Computed values

Task: estimate the r2SCAN result for an O atom (bonded to 2 In and 1 Zn; 3.38 Å from the defect) at an O vacancy holding two H (charge +2; as one H on metal and a hydroxyl; the missing O was bonded to 2 In and 1 Ga; nearest metals Ga at 1.7 Å, In at 2.0 Å, In at 2.4 Å, Ga at 3.3 Å and Zn at 3.8 Å) in a-InGaZnO4 (low density, 4.75 g/cc) (remark: such values missed their lab check; a learned potential made the glass).
Answer: quadrupole coupling C_Q of ¹⁷O 3.91 MHz and field-gradient asymmetry η 0.75